At the PBEsol+DMFT level, hexagonal calcium rhodium indium germanide (Ca3RhIn3Ge2) (P-62m, hexagonal) shows a calculated band gap of 0.00 eV. In the lab, bulk Pd2Bi (B8_1, P63/mmc) shows a band gap of 0 eV (a metal, no gap). According to HSE03, the (110) surface of orthorhombic Pd2Bi intermetallic (Cmc2_1, orthorhombic) (film thickness 10.1 Å) has a calculated band gap of 0.00 eV. At the hybrid DFT (HSE06) level, orthorhombic Mg2Hf2ZnCd3 intermetallic (Fmmm, orthorhombic) shows a calculated band gap of 0.00 eV. At the HSE12+SOC level, a slab model of the (101) surface of Mg2HfZn3 intermetallic (thickness ≈ 12 Å, indexed as {310} in the underlying cubic cell, Ca substituted for the outermost Mg) shows a calculated band gap of 0.00 eV.